Compound, Space group, System, Functional, Angle between the adjacent O–O and O–Si bonds [deg]
α-quartz silicon(IV) oxide, P3₂21, "complex formed by a native oxygen interstitial and silicon-site germanium, charge 0, C1 symmetry, atom: the defect's O, with 1 O and 1 Si as neighbours", DFT (r2SCAN), 98